Calculated properties

Within r2SCAN+rVV10, HI/CoSi2(111), clean surface, Si-Co-Si trilayer termination (coverage 0.91 per nm², reacted: split into I (on Co and Si) and H (on Co), 1 I-H bond opened) (remark: not checked against measurements; other products may be lower) is found to have a reactive adsorption energy from the gas (negative if exothermic) of -2.22 eV.
Within DFT-r2SCAN, a Te_O center in quartz (silica) [P3221] (energetically preferred configuration in each charge state) (remark: not checked against measurements) is found to have a (1+/0) donor level above the valence band of 2.07 eV, a dε(+1/0)/dP, referenced to the VBM of 93 meV/GPa and a rate of change with pressure of EC − ET for the (+1/0) level of 0 meV/GPa.